r2SCAN predicts that ZnCdGa4O8 [C2/m] (+1.2% shear strain between [001] and [010]) has an εs of 12.5.